DFT results

[r2SCAN] AlCoY3 [C2/m]: D(E_F) = 0.67 per eV per atom
[r2SCAN] SnPtLu [P-62m]: tin 5s occupation number per atom = 1.3, E_F-referenced center of mass of the occupied Sn 5s partial DOS = -8.17 eV, tin 5p occupation number per atom = 2.9, E_F-referenced center of mass of the occupied Sn 5p partial DOS = -3.43 eV
[r2SCAN+rVV10] TiU2Rb2S6 [C2/m]: magnetization M = 0.5 μ_B/atom
[r2SCAN] AgMgGe2O6 [C2/c]: effective mass of holes at 18° to the bc-plane normal = 3.4 m0, m*_h,b = 7.6 m0, m_h at 18° to [001] = 29 m0
[r2SCAN] Al2MoO10Se2 [Pnma]: calculated E_gap = 4.0 eV
[r2SCAN+rVV10] C14H20Cl2N4O4 [P-1]: modulus of elasticity in shear = 4.6 GPa, elastic modulus (E) = 12.3 GPa, Poisson ratio = 0.35, ρ_calc = 1.51 g cm⁻³, bulk modulus of elasticity = 11.9 GPa, universal anisotropic index = 12
[r2SCAN] PtPdSr5 [P2_1/m]: worst-axis resistivity scaling figure of merit ρ_0 × λ = 77.4 ×10⁻¹⁶ Ω m²
[r2SCAN+U] CrAg2SrF8 [P2/m]: magnetisation μ_0M = 0.14 T, spin polarization at E_F = 100 %
[r2SCAN] Al3Ag2Ca [P6/mmm]: elastic constant C11 = 145 GPa, elastic constant C12 = 41.3 GPa, elastic constant C13 = 44.2 GPa, elastic constant C33 = 184 GPa, elastic constant C44 = 52.9 GPa
[r2SCAN] ZnCa2BaS4 [Cmcm]: average net Bader charge per Ba atom = 1.51 e, average net Bader charge per Ca atom = 1.52 e, average net Bader charge per Zn atom = 0.89 e, average net Bader charge per S atom = -1.36 e
[r2SCAN] Y2Si2O7 [P21/m]: elastic constant C44 = 71.1 GPa, elastic constant C55 = 60.3 GPa, elastic constant C66 = 99.6 GPa, elastic constant C15 = -0.3 GPa, elastic constant C25 = -18.5 GPa, elastic constant C35 = 28.7 GPa
[r2SCAN] La4Ba3O9 [R3]: barium 5p occupation number per atom = 5.9, DOS-weighted average of E − E_VBM over occupied Ba 5p states = -11.07 eV, lanthanum 5d occupation number per atom = 1.3, DOS-weighted average of E − E_VBM over occupied La 5d states = -1.72 eV, lanthanum 4f occupation number per atom = 0.2, DOS-weighted average of E − E_VBM over occupied La 4f states = -0.92 eV